First-principles data

AlInP2 in F-43m by PBEsol → hole mass (harmonic mean over directions) 0.265 m_e
Rb2SrBaBr6 in P21/c by PBE → mean distance from the Ba site to its 6 nearest neighbours 3.218 Å
MoWS4, nanosheet, in-plane uniaxial ε = -1%, ⊥ shortest lattice translation by PBEsol → hole mass (harmonic mean over directions) 0.494 m_e, energy relative to the unstrained cell 1.527 meV/atom, uniaxial stress, positive in tension -1.512 N/m
NbZr3C4 in R-3m by PW91 (remark: doubtful: it includes the strain energy of another functional's geometry) → energy of formation -0.88 eV per atom
SnTiS4 in P3m1 by PBE+D3(BJ) (remark: doubtful) → static permittivity 106.8
TaSnTe4, sheet, +2% biaxial strain in its plane by PET-OMAD-S (machine-learned potential) → lowest optical phonon at the zone centre (negative if imaginary) 17.23 cm⁻¹
AlScN2 in P3m1, P = 20 GPa by r²SCAN → lowest optical phonon at the zone centre (negative if imaginary) 154.4 cm⁻¹, mean electronic relative permittivity 5.592, long-wavelength refractive index (mean over directions) 2.365, birefringence (extraordinary less ordinary index) 0.098
Ni2PtTiSi4 in Pm by r²SCAN (remark: doubtful: it includes the strain energy of another functional's geometry) → energy of formation -0.41 eV per atom